First-principles data

Formula	System	Method	Remark	out-of-plane distance between the interfacial atomic planes of layers 1 and 2 from the bottom [Å]	out-of-plane distance between the interfacial atomic planes of layers 2 and 3 from the bottom [Å]	out-of-plane distance between the interfacial atomic planes of layers 3 and 4 from the bottom [Å]
4L GaSe (AbbA/BccB/CbbC/BccB)	atomic planes listed from the bottom, A/B/C for anions and a/b/c for cations	optB86b-vdW	not checked against measurements; sensitive to the choice of valence shells	3.209	3.244	3.251